{"formula": "bare (0001) β-Si₃N₄", "case": "Ta atom (bonded to 4 N and H, and to N of the surface) of intact adsorbed Ta(NtBu)(NEt2)3, coverage 0.67 per nm²", "xc": "r2SCAN+rVV10", "remark": "the surface is metastable, as it has a lower form", "Ta-N bond length (min) [Å]": 1.75, "maximum Ta–N bond length [Å]": 2.24, "tantalum–hydrogen bond length [Å]": 2.22, "adsorbate–surface Ta–N bond length [Å]": 2.46, "height relative to the topmost heavy atom of the surface before adsorption [Å]": 2.4}